clean Co(0001), C atom (bonded to 2 H and 2 C) of intact adsorbed EtCOOH, coverage 1.19 per nm² / r2SCAN on r2SCAN+rVV10 geometries / ground-state QTAIM charge of C: 0.06 e
a-InGaO (In:Ga = 1:5), Ga atom (neighbours O at 1.83, 1.83 and 1.84 Å; H at 1.67 Å; nearest metal Ga at 2.98 Å; 1.67 Å from the defect) at an O vacancy holding one H (charge +1; as H on metal; the missing O was bonded to 3 Ga; nearest metals Ga at 1.9 Å, Ga at 2.2 Å, Ga at 2.5 Å, Ga at 3.4 Å and Ga at 3.4 Å) / LAK ΔSCF on r2SCAN geometries (remark: not checked against measurements; a learned potential made the glass; includes a lasting rearrangement of the glass; without the cell's charged background, about 0.2 eV higher per unit of positive charge) / Ga 2p core-level shift (CLS) from the mean Ga binding energy in the pristine film: -0.06 eV
gas-phase ligand-exchange reaction BHCl$_2$ + SiH$_4$ → BH$_2$Cl + SiH$_3$Cl / PW6B95-D3(BJ)//ωB97X-D3(BJ) (remark: not checked against measurements) / enthalpy barrier at 298 K with respect to the free reactants on the singlet potential energy surface: 74.0 kJ mol⁻¹
clean Ta(110), ordered monolayer of the alcohol C10H5F17O (R-OH → RO* + ½ H2, R = 1H,1H,2H,2H-perfluorodecyl), 2.61 molecules per nm², 1 per cell / r2SCAN+rVV10 on rev-vdW-DF2 geometries (remark: this kind of calculation missed its lab check; such changes were mostly too negative) / Φ$_{coated}$ − Φ$_{uncoated}$: -0.95 eV
ditantalum silicide in I4/mcm, No. 140, freestanding 0.41-nm-thick (100)-oriented thin film, 4 atomic layers, both faces Si-terminated / r²SCAN (remark: this method missed its lab check on elements' work functions) / work function: 4.70 eV
bare β-Ga2O3(010), C atom (in C4H10Ga; bonded to 2 H, C and Ga; C-C 1.53 Å, C-Ga 1.98 Å) of reacted GaEt3 (split into C4H10Ga (on O) and C2H5 (on Ga)), coverage 0.73 per nm² / HSE06 ΔSCF on r2SCAN+rVV10 geometries (remark: its lab check passed, but had no case like this; the surface is metastable, as it has a lower form; other products may be lower) / C 1s binding energy (referenced to the vacuum level of the adsorbate-free surface, calibrated to one measured line): 290.24 eV
self-trapped holes (a peroxide at charge +2) in amorphous In-Zn oxide (In:Zn = 5:1), on atoms within a few Å of an O site at the top of the valence band, originally bonded to Zn at 1.94 Å, In at 2.08 Å, In at 2.11 Å, Zn at 2.18 Å / r²SCAN (remark: a learned potential made the glass; not checked against measurements, and a related check on crystals missed; one site in one model) / (+2/0) defect level below the bottom of the conduction band: 0.34 eV / (+2/0) defect level above the top of the valence band: 0.59 eV
gaseous Hf(NCO), name: (isocyanato)hafnium / G0W0@ωB97X-D3(BJ)//ωB97X-D3(BJ) (remark: not checked against measurements) / binding energy of the occupied level numbered 1 from the HOMO, degenerate sets counted once: 6.7 eV / binding energy of the occupied level numbered 2 from the HOMO, degenerate sets counted once: 7.0 eV / binding energy of the occupied level numbered 3 from the HOMO, degenerate sets counted once: 7.6 eV / binding energy of the occupied level numbered 4 from the HOMO, degenerate sets counted once: 11.4 eV / binding energy of the occupied level numbered 5 from the HOMO, degenerate sets counted once: 15.9 eV / binding energy of the occupied level numbered 6 from the HOMO, degenerate sets counted once: 16.4 eV
tungsten carbide in P$\bar{6}$m2, No. 187, Sn in solid solution, rich limits set by the pure elements or spontaneous vacancies, ignoring other compounds / optB86b-vdW on r2SCAN geometries (remark: not checked against measurements) / equilibrium activation energy for diffusion by the interstitial mechanism, relative to its most stable site (W-rich limit): 10.33 eV / equilibrium activation energy for diffusion by the interstitial mechanism, relative to its most stable site (C-rich limit): 10.82 eV
amorphous In-Ga-Zn-O (In:Ga:Zn = 1:2:1), O atom (bonded to 2 In and 2 Ga at 1.94 to 2.44 Å), defect-free, quenched sample 8 / r2SCAN with semicore states (remark: such values missed their lab check; a learned potential made the glass) / oxygen-17 quadrupolar coupling C_Q: 5.18 MHz
the reaction Ti(CH3)2Cp2* + H* → Ti(CH3)Cp2* + CH4* on Si/Ti-terminated C54-TiSi2(131) (axes a < b < c) / harmonic transition-state theory on r2SCAN+rVV10//rev-vdW-DF2 (remark: the same calculation in rev-vdW-DF2 missed its lab check on barriers; an adsorbate's ring lies on the surface, and has nearly left its metal; only an estimate, as no saddle converged) / log10 of the reverse reaction rate per site in s⁻¹ at unit coverages and 300 °C: -6.0
a-InZnO (In:Zn = 2:1), Zn atom (bonded to 5 O; 3.10 Å from the defect) at an O vacancy with one H 2.7 Å away (charge -1; as H on metal; the missing O was bonded to 3 In and 1 Zn; the metals nearest to the vacant site are In at 1.5 Å, In at 2.1 Å, Zn at 2.2 Å, In at 2.4 Å and In at 3.7 Å) / r²SCAN (remark: not checked against measurements; a learned potential made the glass; it may ionize in a larger cell; metals trap two of the electrons, and in HSE06 such forms are almost never as stable as charge +1; without the cell's charged background, about 0.2 eV higher per unit of positive charge; with the core hole its sign may differ) / Zn 1s XPS binding energy shift (initial-state approximation) referenced to the mean of all Zn sites in the defect-free film: -0.02 eV / initial-state chemical shift of the Zn 1s XPS binding energy from the same atom's defect-free value: -0.03 eV
the gas-phase protolysis Pt(CH2CHCH2)2 + HBr → Pt(CH2CHCH2)Br + CH3CHCH2 / ωB97X-D3(BJ) / d(Pt-C) for the reacting bond of reactant 1: 2.11 Å / BO_Mayer(Pt–C) of the reacting bond in reactant 1: 1.77 / Hirshfeld charge of Pt in the first reactant: 0.27 e / d(H–Br) of the reacting bond in the second reactant: 1.42 Å / Mayer bond order of the reacting H-Br bond in the second reactant: 0.99
SiO$_2$(101) (α-cristobalite, single SiOH: 4.9 nm⁻²), C atom (in C12H14Hf; bonded to 3 H and C; one of 2 alike) of the adsorbed product of the step O-Hf(MeCp)2(OMe)* + H → O-Hf(MeCp)2* + MeOH (earlier: Hf(MeCp)2Me(OMe) binds at O-H and loses Me as CH4), coverage 0.61 per nm² / HSE06 ΔSCF on r2SCAN+rVV10 geometries (remark: not checked against measurements; the product may have lower forms) / core-level C 1s binding-energy shift (relative to C bonded to 3 H and C in gaseous Hf(MeCp)2Me(OMe)): -0.28 eV
Zr(NMe2)4 adsorbed on hydroxylated monoclinic HfO2(001), with 7.6 bridging OH per nm², coverage 0.95 per nm², intact / RPBE-D3//r2SCAN+rVV10 (remark: not checked against measurements; at best metastable, as a reacted form is lower in r2SCAN+rVV10) / E$_{ads}$ (negative for stable adsorption): -1.70 eV
SiH$_3$SiH$_2$ adsorbed on Ru(0001) precovered with 3.1 Me-amd per nm², 1.59 nm² cell, Me-amd: N,N'-dimethylacetamidinate / optB88-vdW//rev-vdW-DF2 (remark: the same calculation in rev-vdW-DF2 missed its lab check on clean surfaces; an adsorbate has partly split; an adsorbed state may be short-lived; the clean surface's cell may differ in width) / change in adsorption energy relative to the clean surface (positive = weaker binding): 1.45 eV